Crystal & System & Theory & Remark & Result \\
\hline
Ru(0001) on ZrO2(110) (polar orthorhombic hafnia structure) & - & r2SCAN+rVV10 & this method failed a lab check: a work of adhesion's change between two substrates & W$_{sep}$ 1.94 J/m2; work of adhesion (capped at twice the metal surface energy) 1.94 J/m2; Young's contact angle 114 degrees \\
junction between GaN and In$_{0.125}$Al$_{0.4375}$Ga$_{0.4375}$N, coherently strained to (0001)-oriented GaN & - & HSE06+SOC & - & electron barrier from GaN into In$_{0.125}$Al$_{0.4375}$Ga$_{0.4375}$N 0.113 eV; calculated band gap E$_{g}$ of GaN 3.223 eV; calculated band gap E$_{g}$ of In$_{0.125}$Al$_{0.4375}$Ga$_{0.4375}$N 3.548 eV \\
tetragonal AlInAs$_{2}$(100) [zincblende (110)] on top of orthorhombic SnS(100) & - & r2SCAN+rVV10 & - & W$_{sep}$ 0.45 J/m2; shortest nearest-neighbor distance across the interface 2.26 Å; interface dipole (ID) 0.91 eV \\
Ni(111) on Sr-ended SrZrO3(101) (orthorhombic perovskite structure) & - & r2SCAN+rVV10 with HSE06 band edges & - & φ$_{Bn}$ 2.05 eV \\
monoclinic HfO$_{2}$(10$\bar{1}$) on top of cubic Ir(100) & - & r2SCAN+rVV10 & this method missed its lab check & film electronic permittivity (out-of-plane) 4.43 \\
interfacial O occupying the N site in the TiN(111)/GaN(10$\bar{1}$0) junction & 3.03×10¹⁴ per cm² & r2SCAN & the contact is strongly strained; a lone dopant may differ; an idealized interface; this method failed its lab check on Si and Ge & relative energy (N site in bulk-like GaN vs. main interface site) 2.71 eV; ΔE (replacing N in GaN atomic layer 6, with respect to the main interface site) 2.49 eV; energy difference (N site in the 3rd atomic plane of GaN minus main interface site) 1.23 eV; relative energy when substituting for N in the first GaN atomic layer (main interface site = 0) 0.00 eV; relative energy when substituting for N in the first TiN atomic layer (main interface site = 0) 0.01 eV; energy difference (N site in the 3rd atomic plane of TiN minus main interface site) 0.58 eV \\
rhombohedral MoS$_{2}$(0001) on top of wurtzite-kesterite Ag$_{2}$ZnSiS$_{4}$(010) & - & r2SCAN+rVV10 & - & W$_{sep}$ 0.29 J/m2; shortest nearest-neighbor distance across the interface 3.14 Å; interface dipole (ID) -0.03 eV \\
WSe$_{2}$ monolayer/PtTe$_{2}$ interface & - & r2SCAN+rVV10 & - & unrelaxed work of adhesion 0.282 J/m2; interlayer distance 3.552 Å; contact work function 4.413 eV; vacuum level shift on adding the 2D layer -0.044 eV \\